{"compound": "Hg2AgBSe4", "space_group": "I-4", "system": "(100) surface plane, 11.5 Å thin film", "method": "r2SCAN+D4", "ionisation energy [eV]": 5.66}
{"compound": "PbCd2STe2", "space_group": "P3m1", "system": "(11-20) surface, 9.3 Å film", "method": "r2SCAN meta-GGA", "ionisation energy [eV]": 5.28}